First-principles data

Crystal & Symmetry & System & Functional & Remark & Result \\
\hline
hydroxylated anatase TiO2(001), with 4.7 terminal OH per nm² & - & C atom (in C8H19O3Ti; bonded to O and 3 C; one of 2 alike) of the adsorbed product of the step O-Ti(OtBu)3* + H2O → O-Ti(OH)(OtBu)2* + tBuOH (earlier: Ti(OtBu)4 binds at O-H and loses OtBu as tBuOH), coverage 0.78 per nm² & r2SCAN ΔSCF on r2SCAN+rVV10 geometries & not checked against measurements; the real surface's full reconstruction is left out; the product may have lower forms & core-level C 1s binding-energy shift (relative to C bonded to O and 3 C in gaseous Ti(OtBu)4) 0.18 eV; initial-state part of the C 1s shift (relative to C bonded to O and 3 C in gaseous Ti(OtBu)4) 1.02 eV; final-state (screening) part of the C 1s shift (relative to C bonded to O and 3 C in gaseous Ti(OtBu)4) -0.84 eV \\
Zn_6 on clean TaC(100) & - & lowest form found, unreacted with the surface & RPBE & the same calculation in r2SCAN+rVV10 missed its lab check; a larger cell may hold a lower, longer shape & average adatom–adatom binding energy per atom of the cluster, isolated-adatom reference (positive = attractive) 0.35 eV; detachment energy of one atom to an isolated adatom 0.41 eV; E_f/atom, referenced to the bulk metal 0.30 eV; per-atom atomization energy of the supported cluster, to free atoms and the bare surface 0.44 eV; E_4 + E_2 − E_N (adsorbed clusters, N the total number of atoms) 0.51 eV; E_3 + E_3 − E_N (adsorbed clusters, N the total number of atoms) 0.80 eV \\
the reaction HCOOH* → HCOO* + H* on Mo(321) precovered with 1.2 C6H6 per nm² & - & 1.67 nm² cell & rev-vdW-DF2 & this method missed its lab check on clean surfaces' barriers; any barrier to entering the layer is left out & transition-state energy relative to the gas-phase reactant -1.34 eV \\
ferroelectric o-phase (Pca21) Hf0.5Zr0.5O2 (001) layer between two grounded B-terminated ZrB2 (0001) contacts & - & 8 cation planes thick, ordered alloy, AlB2-type ZrB2 strained to fit the film, abrupt single-domain model, polarization counted from cubic fluorite & PBEsol with a finer k-mesh on r2SCAN+rVV10 geometries & the same calculation in HSE06 missed its lab check & electron injection barrier at the electrode to which the polarization points 2.35 eV; hole Schottky barrier height with polarization pointing toward the interface 1.74 eV \\
TaN & P-6m2 & Sn migration by the vacancy mechanism, on N's site, paired with a vacancy of N & RPBE on r2SCAN geometries & the same calculation in r2SCAN missed its lab check; may not be converged with the cell's size; a structure wasn't relaxed in its final electronic state & activation energy of diffusion at a fixed vacancy concentration 3.55 eV \\
HfO2 & Pca21 & Sc on Hf's site next to interstitial H, charge -1, spin 1/2, about C1 symmetry, nucleus: Hf with 7 O at 2.05 to 2.30 Å and 1 H at 2.32 Å, 2.32 Å from the atom with the most spin & PBEsol on HSE06 geometries & this charge is never the stable one; the electron may be partly the host's own & integrated spin magnetization in the atom's Voronoi volume 0.098 electrons \\
cuprite dicopper oxide & - & Zn dopant on a Cu site, net spin 0 μB at charge +1 and 1 μB at charge 0 & DFT (r2SCAN) & such energies were too low in their lab check & vertical photoluminescence energy for electron capture at charge +1 0.20 eV; vertical absorption energy for exciting an electron from the defect at charge 0 to the conduction band 0.48 eV; photon energy of vertical emission on hole capture at charge 0, if radiative 0.31 eV; vertical excitation energy from the VBM to the defect level, initial charge state +1 0.59 eV \\
α-cristobalite SiO2(101) with 4.9 single silanols per nm² & - & band of the scissor of NH2 bonded to Hf (one mode per cell) at the reacting site after the step O-HfBr3* + NH3 → O-HfBr2(NH2)* + HBr (earlier: HfBr4 binds at O-H and loses Br as HBr), 1.6 nm² cell & DFT (PBEsol) & not checked against measurements; another conformer than in r2SCAN+rVV10; the product may have lower forms & integrated IR absorption intensity per cell, polarised along the surface normal 7.6 km/mol \\
the reaction Ti(CH3)(Cp)* → Ti(CH3)* + (Cp)* on Si/Ti-terminated Ti5Si3(0001) & - & - & harmonic transition-state theory on optB88-vdW//rev-vdW-DF2 & the same calculation in rev-vdW-DF2 missed its lab check on barriers; the program warned about an electronic state; the saddle has no imaginary mode on a rigid slab & log10(k_f/s⁻¹) at 200 °C 4.7; log10(k_f/s⁻¹) at 300 °C 6.2; log10(k_f/s⁻¹) at 400 °C 7.2; common logarithm of the rate constant of the back reaction in s⁻¹ per site, at 300 °C and unit coverages 8.4 \\
bare Co(0001) slab & - & surface Co atom (bonded to 9 Co, and to N of the adsorbate; 0.2 Å above the adsorbate-free surface's top heavy atom) beside reacted SiMe3(NHSiMe3) (split into C5H16NSi2 (on Co) and CH3 (on Co)), coverage 0.68 per nm² & RPBE ΔSCF on r2SCAN+rVV10 geometries & its lab check passed, but had no case like this; other products may be lower; about the mean of a spin-split line & Co 2p3/2 chemical shift referenced to the substrate's own Co 2p3/2 line -0.13 eV \\
CH3 adsorbed on (111)-oriented rhodium after prior adsorption of 1.9 C₅H₅ groups per nm² & - & 1.57 nm² cell & optB88-vdW//rev-vdW-DF2 & the same calculation in rev-vdW-DF2 missed its lab check on clean surfaces; the clean surface's cell may differ in width & change in adsorption energy relative to the clean surface (positive = weaker binding) -0.01 eV \\
interstitial H in amorphous Ga2O3 & - & 180-atom sample no. 4 & HSE06 + transition-state theory with r2SCAN prefactors & a learned potential made the glass; the activation energy is too high, to judge by measurements & log10 of the defect diffusivity in cm²/s, charge +1, 100 °C -16.6; log10 of the defect diffusivity in cm²/s, charge +1, 200 °C -13.5; log10 of the defect diffusivity in cm²/s, charge +1, 300 °C -11.5 \\
Si0.5Ge0.5(100)-(2×1), with one F on each dimer atom & - & etch step (*GeF)(*Si)2SiF + F(g) → (*Si)2SiF2 + *GeF• (F• breaking the Si-Ge dimer bond, from the Si side), at a site where one Si atom starts bonded to F at 1.59, Si at 2.35, Si at 2.36, Ge at 2.47 Å, 1.22 nm² cell & HSE06-D3(BJ)//r2SCAN+rVV10 with a ωB97M-V cluster correction & not checked against measurements; one random arrangement of the alloy & energy of the product relative to the separated reactants -4.46 eV \\
the gas-phase protolysis Ru(CH2CHCH2)2(cod) + HI → Ru(CH2CHCH2)(cod)I + CH3CHCH2 & - & cod: 1,5-cyclooctadiene & ωB97M-V//ωB97X-D3(BJ) & this method missed its lab check on activation energies & TS enthalpy at 298 K relative to separated reactants (singlet pathway, step 2 of 2) 28.3 kJ mol⁻¹ \\
amorphous Al2O3 on amorphous InGaZn4O7 & - & Zn atom (bonded to 3 O at 1.92 to 2.04 Å and 1 S at 2.26 Å; bonded to the added S; 1.6 Å into the amorphous InGaZn4O7 from the interface) at an O vacancy with added S (charge 0; 0.1 Å into the amorphous Al2O3 from the interface) in a stack & HSE06 ΔSCF & atoms' shifts narrowly missed their lab check; one small model of the interface; includes a wider rearrangement of the stack & E_B(Zn 2p, with defect) − E_B(Zn 2p, same atom without defect) 0.02 eV \\
cubic indium monophosphide & F-43m & vacancy-N pair (V_P–N_P), charge -1 & DFT (r2SCAN) & such values missed their lab check, which had only other elements; one k-point can split like atoms by about 0.3 eV & P 2p binding energy shift relative to defect-free bulk in the initial-state approximation (single atom 5.2 Å from the defect centre) -0.14 eV; P 2p binding energy shift relative to defect-free bulk in the initial-state approximation (single atom 5.3 Å from the defect centre) -0.11 eV; P 2p binding energy shift relative to defect-free bulk in the initial-state approximation (single atom 5.4 Å from the defect centre) -0.17 eV; initial-state P 2p core-level shift (CLS) in binding energy vs. pristine bulk, mean over 2 atoms 5.6 Å from the defect centre -0.33 eV; P 2p binding energy shift relative to defect-free bulk in the initial-state approximation (single atom 6.2 Å from the defect centre) -0.19 eV; In 3d binding energy shift relative to defect-free bulk in the initial-state approximation (single atom 6.2 Å from the defect centre) -0.32 eV \\
non-crystalline InGaZnO4 & - & Ga atom (bonded to 4 O; 3.55 Å from the defect) at an O vacancy holding one H (charge -1; as H on metal; the missing O was bonded to 2 Ga and 1 Zn; nearest metals Ga at 1.5 Å, Ga at 1.5 Å, Zn at 2.0 Å, Zn at 3.8 Å and In at 3.8 Å) & DFT (r2SCAN) & not checked against measurements; a learned potential made the glass; metals trap two of the electrons, and in HSE06 such forms are almost never as stable as charge +1; without the cell's charged background, about 0.2 eV higher per unit of positive charge; with the core hole its sign may differ & Ga 1s binding energy shift without final-state effects, relative to the Ga average in the defect-free film 0.30 eV; initial-state contribution to the Ga 1s binding energy shift, referenced to the same atom with no defect present -0.04 eV \\
V_O with 2 added F near the a-ZrO2/a-SiO2 interface & - & 0.3 Å into the amorphous ZrO2 from interface 1 & HISS & one site in one model; a lower structure may be missing; not checked against measurements & total detachment energy of 2 F to free atoms, Fermi level at the valence band edge of amorphous ZrO2 3.45 eV; binding energy of 2 F relative to free atoms (positive = bound), with the Fermi level at midgap of amorphous ZrO2 9.31 eV \\
Si(100)-(2×1), with one H on each dimer atom & - & etch step (*Si)2(*SiH)Si• + XeF2(g) → (*Si)2(*SiH)SiF + XeF(g) (the dangling bond taking F from XeF2), 1.18 nm² cell & r2SCAN+rVV10 & not checked against measurements; other bonds change too & E(separated products) − E(separated reactants) -3.27 eV; reaction energy ΔE_r (free reactants to adsorbed products, desorption excluded) -6.31 eV; desorption energy E_des of the volatile product 3.04 eV \\
decomposition of surface-bound CH3CH2I to surface-bound CH2CH2I and H on Ru(0001) with 2.9 coadsorbed CH2CHCH2 per nm² & - & 1.02 nm² cell & r2SCAN+rVV10//rev-vdW-DF2 & the same calculation in rev-vdW-DF2 missed its lab check on clean surfaces' barriers; any barrier to entering the layer is left out & transition-state energy relative to the gas-phase reactant -0.44 eV \\
amorphous InGaZnO_x (In/Ga/Zn molar ratio 1/2/1) & - & O atom (neighbours Ga at 1.88 Å (which has 3 O), Zn at 1.89 Å (4 O), In at 2.12 Å (5 O); 3.48 Å from the defect) at an O vacancy holding one H (charge -1; as H on metal; the missing O was bonded to 1 In and 2 Ga; nearest metals Ga at 1.7 Å, Ga at 2.1 Å, Ga at 2.5 Å, In at 3.2 Å and In at 3.4 Å) & LAK on r2SCAN geometries & such values missed their lab check; a learned potential made the glass; metals trap two of the electrons, and in HSE06 such forms are almost never as stable as charge +1; includes a lasting rearrangement of the glass & ¹⁷O NMR quadrupolar coupling parameter C_Q 4.29 MHz; quadrupolar asymmetry parameter η_Q 0.33 \\
Ti(N(CH3)2)2Cl2 adsorbed on Si-terminated C49-TiSi2(021) (axes a < c < b) & - & - & detailed balance with unit sticking on r2SCAN+rVV10//rev-vdW-DF2 & the same calculation in rev-vdW-DF2 missed its lab check on binding energies; some starts fell apart, so it may be short-lived & log10(k_des/s⁻¹) at 200 °C 1.8; log10(k_des/s⁻¹) at 300 °C 5.1; log10(k_des/s⁻¹) at 400 °C 7.4 \\
PtSSe (S-Pt-Se from the top) on HfS2 in the AbC BcA stacking & - & sites lettered from the bottom, anions in capitals, strained to a common lattice & HSE06 on r2SCAN+rVV10 geometries & not checked against measurements & E_v(Γ) vs. top-surface vacuum level -6.974 eV; fraction of the VBM probability density in layer 1 from the bottom 0.00 %; fraction of the VBM probability density in layer 2 from the bottom 100 %; CB edge position (M point) vs. top vacuum level -5.721 eV; layer-projected weight of the conduction band minimum (CBM) on layer 1 from the bottom 100 %; layer-projected weight of the conduction band minimum (CBM) on layer 2 from the bottom 0.00 % \\
MoBr4 adsorbed on Si-terminated Mo3Si(110) precovered with 14.8 H per nm² & - & 1.35 nm² cell & r2SCAN+rVV10//rev-vdW-DF2 & the same calculation in rev-vdW-DF2 missed its lab check on clean surfaces; the layer rearranges into a higher form than its reference, and a lower one may exist; an adsorbed state may be short-lived & E_ad (negative = bound) -3.16 eV \\
gas-phase formation of Si(OH)4 and HCl from SiCl(OH)3 and H2O by protonolysis & - & - & ωB97X-D3(BJ) & - & entropy of reaction at 298 K and 1 bar -15.8 J/(mol K); ΔZPVE from reactants to products -3.7 kJ mol⁻¹ \\
2H-aluminium nitride & - & Zn-Zn pair (Zn_Al–Zn_Al), charge 0, spin 1, about Cs symmetry, nucleus: N with 3 Al at 1.90 Å and 1 Zn at 2.30 Å, 3.16 Å from the atom with the most spin & r2SCAN on HSE06 geometries & sensitive to the k-mesh & e²Qq/h (¹⁴N) 4.91 MHz; integrated spin magnetization in the atom's Voronoi volume 0.590 electrons \\
a-GaZnO (Ga:Zn = 1:2) & - & O atom (bonded to 2 Ga and 1 Zn; 2.46 Å from the defect) at an O vacancy with one H 3.9 Å away (charge -1; as H on metal; the missing O was bonded to 1 Ga and 3 Zn; the metals nearest to the vacant site are Zn at 1.5 Å, Zn at 1.6 Å, Zn at 1.8 Å, Zn at 2.0 Å and Zn at 3.3 Å) & DFT (r2SCAN) & such values missed their lab check; a learned potential made the glass; metals trap two of the electrons, and in HSE06 such forms are almost never as stable as charge +1 & ¹⁷O NMR quadrupolar coupling parameter C_Q -4.56 MHz; quadrupolar asymmetry parameter η_Q 0.84 \\
otherwise clean GaN(10-10) surface & - & reaction GeH4(g) + NH2* → NH(GeH3)* + H2(g) (exchange with a surface group; the two bonds swap partners) at a surface Ga atom, a neighbouring N bears H, 1.32 nm² cell & HSE06-D3(BJ)//r2SCAN+rVV10 & not checked against measurements & barrier height with respect to an intermediate 1.02 eV; saddle-point energy relative to the separated reactants -0.14 eV; E_a,rev (from an intermediate) 0.88 eV \\
AlN:B,La (8.33 and 8.33 cat%, respectively), layered hexagonal structure with the layers fixed flat & - & stress-free, one quasi-random Al40B4La4N48 cell & HSE06 on r2SCAN+rVV10 geometries & not checked against measurements & highest occupied level relative to that of the wurtzite phase, aligned at the anions 0.08 eV; CBM offset from the wurtzite phase with alignment at the anions -0.42 eV \\
Ge dangling bond backed by Ge_2O, with added SH, in the interface region of HfO2 on a Ge(001) substrate & - & 0.3 Å into the Ge from interface 2, the lower (001) face of Ge against HfO2 & DFT (r2SCAN) & one site in one model; one charge is only metastable; a lower structure may be missing; the passivant also bonds to other atoms; a nearby site is lower; a lower state of another sort isn't counted; the same calculation in HSE06 missed its lab check & (+2/0) charge transition level above the Ge VBM -0.09 eV \\
Si-H bond oxidation by ClO⁻ in water (Si cluster model Si(SiH3)F2-H) & - & 3 further explicit waters, etchant at 1 mol/L, multistep oxidation & B3LYP-D4/C-PCM & this method missed its lab check; only the oxidant's O transfer was searched, and its Cl transfer may be much faster & Gibbs energy change at 25 °C on going from the structure at the foot of the ωB97M-V barrier to the one at its top 32.6 kJ mol⁻¹ \\
rearranged form of fluorinated α-Al2O3(1-102), with terminal F and bridging F, after replacing 3.3 O per nm² by 2 F each & - & reaction O(surface) + F2(g) → 2 F(surface) + 1/2 O2(g), 1.22 nm² cell & r2SCAN+rVV10 & not checked against measurements; a rebuilt layer, which a real surface needn't reach & mean ΔE_rxn from zero up to this coverage -4.93 eV \\